First-principles data

Sc₂NiZnSi₂ (Pmm2) / HISS / density of states within about 0.2 eV of the Fermi level: 0.362 states/eV per atom
Ba2CaTaSe6 (C2/m) / DFT-r2SCAN / density: 5.519 g/cm³ / mean distance to the nearest neighbour: 2.730 Å / lattice constant a: 12.95 Å / lattice constant b: 6.949 Å / lattice constant c: 7.950 Å / β of the conventional cell: 125.4 °
CsLiHfBr₄Cl₂ (C2) / DFT-PBEsol / elastic Debye temperature: 113.5 K
Pr₂CuNi₃B₄ (C222) / DFT-PBEsol / formation energy: -0.28 eV/atom